Computed values

* Ta2GaC MAX phase: WC enthalpy of formation -0.60 eV atom⁻¹
* tetragonal Cu3PtGa4 (space group P4/mmm, No. 123): PBEsol enthalpy of formation -0.13 eV atom⁻¹
* monoclinic GaAl2In2BAs6 (space group Cm, No. 8): LDA (remark: doubtful: it includes the strain energy of another functional's geometry) energy of mixing ΔE_mix (reference states: GaAl4BAs6 and GaIn4BAs6, both in space group Cm) -5.546 meV/atom
* MoV (space group Pm-3m): PBEsol V/N 14.0 A^3/atom